Crystal & Symmetry & Method & Electron density of states mass [m_e] & Effective density of conduction states at 300 K [per cm³] & Distance to the next conduction band of its spin [eV] & Hole mass [m_e] & Hole density of states mass [m_e] & Effective density of valence states at 300 K [per cm³] \\
\hline
CaMn$_2$O$_4$ & P$\bar{1}$ & r2SCAN+U & 2.5 & 9.9e+19 & 1.59 & 3.3 & 7.3 & 4.9e+20 \\